DFT results

- ordered In0.5Al0.5Se [No. 140]: r²SCAN+rVV10 CIELAB lightness 60, CIE a* -1, CIELAB yellow-blue coordinate b* -3, chroma (C*ab) 3
- GaTi2B2 [No. 65]: DFT (r2SCAN) CIELAB lightness 74, CIE a* 2, CIELAB yellow-blue coordinate b* 1, chroma (C*ab) 2
- Ce2Ni3BeSi4 [P-4m2]: DFT (r2SCAN) CIELAB lightness 74, CIE a* 1, CIELAB yellow-blue coordinate b* 4, chroma (C*ab) 4
- Zn3AgPt2 [No. 123]: DFT (r2SCAN) CIELAB lightness 83, CIE a* 2, CIELAB yellow-blue coordinate b* 12, chroma (C*ab) 13
- In8Sb [I4/mmm]: DFT (r2SCAN) CIELAB lightness 94, CIE a* 0.00, CIELAB yellow-blue coordinate b* 1, chroma (C*ab) 1
- Pt7Sm3Sb4 [No. 12]: DFT (r2SCAN) CIELAB lightness 75, CIE a* 1, CIELAB yellow-blue coordinate b* -1, chroma (C*ab) 2
- Os4PrP12 [No. 204]: DFT (r2SCAN) CIELAB lightness 71, CIE a* 3, CIELAB yellow-blue coordinate b* 0.00, chroma (C*ab) 3
- Sr2Au3ZnSn4 [P-4m2]: DFT (r2SCAN) CIELAB lightness 77, CIE a* -1, CIELAB yellow-blue coordinate b* 2, chroma (C*ab) 2
- ScPtAlSi [Cmc21]: DFT (r2SCAN) CIELAB lightness 77, CIE a* 0.00, CIELAB yellow-blue coordinate b* 1, chroma (C*ab) 1
- ZnAgZr4 [No. 123]: DFT (r2SCAN) CIELAB lightness 79, CIE a* 1, CIELAB yellow-blue coordinate b* -4, chroma (C*ab) 4
- Ni5Pt3 [P4/mmm]: DFT (r2SCAN) CIELAB lightness 86, CIE a* 1, CIELAB yellow-blue coordinate b* 3, chroma (C*ab) 4
- MgScY2N [No. 123]: DFT (r2SCAN) CIELAB lightness 73, CIE a* 0.00, CIELAB yellow-blue coordinate b* 0.00, chroma (C*ab) 0.00
- Zr3Sc5 [No. 65]: DFT (r2SCAN) CIELAB lightness 78, CIE a* 0.00, CIELAB yellow-blue coordinate b* 2, chroma (C*ab) 2
- SnRbGeTe3 [No. 63]: r²SCAN+rVV10 CIELAB lightness 65, CIE a* 1, CIELAB yellow-blue coordinate b* -4, chroma (C*ab) 4
- In3PdIr2Y3 [No. 189]: DFT (r2SCAN) CIELAB lightness 76, CIE a* -3, CIELAB yellow-blue coordinate b* -1, chroma (C*ab) 4
- YMgNi4Sn2 [R-3m]: DFT (r2SCAN) CIELAB lightness 76, CIE a* -1, CIELAB yellow-blue coordinate b* 13, chroma (C*ab) 13